First-principles data

The recoil ejection of AlCl2 from the surface of α-Al2O3(0001), initially bare, with O replaced by 2 Cl at 5.1 per nm² (entire AlCl2 fragment knocked perpendicularly away from the surface, initially held by 2 Al–Cl bonds with its Al atom 1.59 Å lower than the highest atom, lateral cell area 1.37 nm², 0 K) was studied in r2SCAN, where its mean Al-Cl bond length between it and the substrate before the kick equals 2.23 angstrom, its mean Al-Cl bond length within the group before the kick equals 2.08 angstrom, its initial net Bader charge of the group equals 0.80 e, its pre-kick Bader charge of the kicked Al equals 2.38 e and its mean partial charge from Bader analysis on the chlorine attached to it before momentum transfer equals -0.82 e.